{"formula": "O vacancy with added 2 H near the interface of amorphous SiO2 on amorphous InGaZnO4 (model 2)", "case": "2.3 Å into the amorphous InGaZnO4 from interface 1", "xc": "HISS", "remark": "one site in one model; the defect moves or rebonds away from this site; an unsure charge correction; a lower structure may be missing; the passivant doesn't stay bonded at the defect; its depth differs with its charge; not checked against measurements", "binding energy (positive if bound) relative to 2 free H atoms (Fermi level at the VBM of amorphous InGaZnO4) [eV]": 11.74, "binding energy (positive if bound) relative to 2 free H atoms (Fermi level at mid-gap of amorphous InGaZnO4) [eV]": 8.19, "binding energy (positive if bound) relative to 2 free H atoms (Fermi level at the CBM of amorphous InGaZnO4) [eV]": 4.64}